DFT results

ordered Sr1.5Ca0.5RuH6 (space group P-4m2), reaction: release_H2
functional: the RPA on a reaction (on r2SCAN's orbitals)
RPA H2 release energy: 1.85 eV per molecule